Within transition-state theory on rev-vdW-DF2//r2SCAN+rVV10 (no better than guessing on published processes), the initial uptake of (cyclopentadienyl)trimethoxohafnium after the inhibitor (dimethylamino)trimethylsilane (100 Pa; a full layer wherever it stays) on pristine W(110) compared with an amorphous Si$_3$N$_4$ surface carrying 4.3 NH$_2$ and 4.3 NH groups per nm² (precursor at 10 Pa) (remark: this method missed its lab check on sticking probabilities; first steps on ideal surfaces, not a film's selectivity; one patch of a glass that a learned potential made; the slab has a lower form; this approach missed its lab check on selectivity; uptake on W(110) is rough) is found to have a log10 of the W(110)/Si$_3$N$_4$ uptake rate ratio at 150 °C of -9.9, a log10 of the W(110)/Si$_3$N$_4$ uptake rate ratio at 250 °C of -8.6 and a log10 of the W(110)/Si$_3$N$_4$ uptake rate ratio at 350 °C of -7.6.